Computed values

| formula | symmetry | functional | CIELAB lightness L* | CIELAB a* | b* | C* (CIELAB color) |
|---|---|---|---|---|---|---|
| B1 Pt6 | No. 70 | r2SCAN meta-GGA | 84 | 1 | 7 | 7 |